We ran rev-vdW-DF2 on Te₄I [R-3m] and found that its theoretical density is 6.30 g/cm³, its formation energy with respect to competing phases is 112 meV per atom and its N(EF) is 0.72 per eV per atom.